First-principles data

Compound  Space group  Case  Functional  Remark  Result
the gas-phase reaction Ru(C2H5)Cp(CO)2 + C6H5OH → Ru(OC6H5)(C2H5)(CO)2 + CpH  -  second reactant: a molecular model of a phenolic hydroxyl; surface modeled: an oxidised carbon mask, or a resist  ωB97X-D3(BJ)  the new group bends back onto the metal, which a surface may not allow  ΔS of reaction at 1 bar and 298 K -3.7 J/(mol K); reaction zero-point energy change ΔE_ZPE -5.7 kJ mol⁻¹
amorphous InGaZnO4 (cooled at 270 K/ps)  -  In atom (bonded to 6 O; 3.28 Å from the defect) at an O vacancy holding two H (charge +2; as one H on metal and a hydroxyl; the missing O was bonded to 1 In, 1 Ga and 2 Zn; nearest metals Ga at 1.8 Å, Zn at 2.1 Å, In at 2.3 Å, Zn at 2.5 Å and Zn at 3.3 Å)  HSE06 on r²SCAN geometries  such values missed their lab check, which had only other elements; a learned potential made the glass  ¹¹⁵In quadrupole coupling C_Q (eQV_zz/h) -156 MHz
gaseous InH2Br⁻  -  doublet, anion of: bromodihydridoindium  ωB97X-D3(BJ)  -  In–H interatomic distance (central atom to ligand) 1.778 Å; In-Br internuclear distance 2.637 Å; Br–In–H angle 104 degrees; hydrogen–indium–hydrogen angle 114 degrees
wurtzite GaN with Li on 8.33% of the cation sites and Nb on 8.33% of the cation sites  -  stress-free, one quasi-random Ga40Li4Nb4N48 cell, single domain  HSE  not checked against measurements  e33 piezoelectric coefficient 0.72 C/m2; e31 piezoelectric coefficient -0.40 C/m2; e15 piezoelectric coefficient -0.20 C/m2; e31,f -0.63 C/m2
amorphous SiO2 with 4.1 OH per nm²  -  reaction [C4H9O3P]H* + Hf(NMe2)4 → [C4H9O3P]Hf(NMe2)3* + HNMe2 (Hf(NMe2)4 = tetrakis(dimethylamido)hafnium) at a full inhibitor layer of butylphosphonic acid (bound by BuPO3H2 + OH* → PC4H10O3* + H2O; 3.4 per nm²), 1.45 nm² cell  HSE06-D3(BJ)//r²SCAN+rVV10  not checked against measurements; one patch of a glass that a learned potential made; the slab has a lower form; the top may be a constrained point on the way into the layer  ETS − E(separated reactants) -0.44 eV
reaction Ru(tmm)(CO)3(g) + 2 O3(g) → Ru(s) + 2 CO2(g) + 5 CO(g) + 3 H2(g)  -  tmm: trimethylenemethane  ωB97M-V with measured sublimation enthalpies  this method missed its lab check  heat of reaction at 298 K (ΔH) -13.78 eV
Si(111) with every top Si atom bearing a single H  -  etch step (*Si)Ge(OH)3 + H2O(g) → *SiH + Ge(OH)4(g) (H2O breaking the last Ge-Si back bond), 1.15 nm² cell  r²SCAN+rVV10  this method missed its lab check on barriers  forward activation barrier starting from the adsorbed reactant 1.92 eV; transition-state energy vs. reactants at infinite separation 1.42 eV; reverse barrier from the adsorbed products 1.46 eV
OH-terminated amorphous HfO2 (6.7 OH nm⁻²)  -  reaction O-H* + MoO2Br2 → O-MoO2Br* + HBr, 1.19 nm² cell  r²SCAN+rVV10  one patch of a glass that a learned potential made  H–Br separation at the saddle point for the bond that forms 1.91 Å; Mo–O separation at the saddle point for the bond that forms 1.94 Å; dTS(O–H) of the bond cleaved in the reaction 1.06 Å; dTS(Mo–Br) of the bond cleaved in the reaction 3.40 Å; lower bound on the magnitude of the imaginary vibrational frequency at the transition state 70 cm^-1
wurtzite gallium mononitride  #186  substitutional Ca on the Ga site, in its lowest form at each charge  HSE  not checked against measurements  ε(+1/0) − E_VBM at ΔV/V = -1.5% (hydrostatic) 0.033 eV; ε(+1/0) − E_VBM at ΔV/V = +1.5% (hydrostatic) 0.062 eV; (+1/0) charge transition level above the VBM at +1% strain under uniaxial stress along [100], most favorable defect orientation 0.025 eV
amorphous Ga2O3  -  Ga atom (bonded to 4 O and 1 H; to 5 O without the defect; 2.04 Å from the defect) at an O vacancy holding one H (charge +1; as H on metal; the missing O was bonded to 3 Ga; nearest metals Ga at 1.7 Å, Ga at 2.0 Å, Ga at 2.0 Å, Ga at 2.9 Å and Ga at 3.1 Å)  LAK on r²SCAN geometries  such values missed their lab check; a learned potential made the glass  ⁷¹Ga C_Q 5.9 MHz
MoCp(CO)2(NO) adsorbed on Mo(110) precovered with 4.6 H per nm²  -  1.75 nm² cell  RPBE//rev-vdW-DF2  the same calculation in rev-vdW-DF2 missed its lab check on clean surfaces; an adsorbed state may be short-lived; it may split as it lands  ΔE_ads relative to the clean surface (positive = weaker adsorption) 0.09 eV
shorted capacitor of wurtzite Al0.67Sc0.33N (0001) on Ti-ended TiN(111) and under Al(111)  -  8 cation planes thick, ordered alloy with zigzag chains of the rarer cation, rock-salt TiN and fcc Al strained to fit the film, abrupt single-domain model, polarized toward the top interface, planes counted from the interface that the polarization points away from  r²SCAN+rVV10  not checked against measurements; the bottom electrode is strained by up to 5.6%  N(EF) in cation plane 1 0.056 per eV per cation; N(EF) in cation plane 2 0.0073 per eV per cation; N(EF) in cation plane 3 0.00081 per eV per cation; N(EF) in cation plane 4 0.00010 per eV per cation; N(EF) in cation plane 5 0.00017 per eV per cation; N(EF) in cation plane 6 0.00063 per eV per cation